Simulation summary

cubic Ta2MoFe intermetallic (Fm-3m, #225) by hybrid DFT (HSE06) => cell volume per atom 15.3 Å3/atom
orthorhombic CuAgCdSiSe2Te2 (Ama2, #40) by HLE17 => me* 0.14 mₑ
V2Ti2O7 (Fd-3m) by DFT (r2SCAN) => cell volume per atom 10.2 Å3/atom
monoclinic Co3PtNi4 intermetallic (Cm, #8) by PET-OMat-S (machine-learned potential) (remark: without LO-TO splitting) => highest optical phonon frequency at Γ 282 cm^-1
tetragonal Ba2MgS2Br2 (I4/mmm, #139), +1.2% biaxial strain parallel to (001) by hybrid DFT (HSE06) => perpendicular strain ε⊥ along the (001) normal -0.769 %
AlGaS2Te (P43) by DFT (r2SCAN) => directional harmonic mean hole mass ⟨1/mh*⟩⁻¹ 1.707 mₑ, ΔE relative to the Pmm2 configuration 0.237 meV atom⁻¹
orthorhombic CrCo3 intermetallic (Pmmn, #59) by MS-B86bl (remark: doubtful) => density of electronic states g(E) within roughly 0.2 eV on either side of the Fermi level 0.799 states/eV per atom, electron spin polarization in an energy window around EF -23.50 %, maximum local spin moment 1.557 Bohr magnetons
orthorhombic Cr2RhPt intermetallic (Cmmm, #65) by TPSS (remark: not the ground state; doubtful) => calculated bandgap 0.00 eV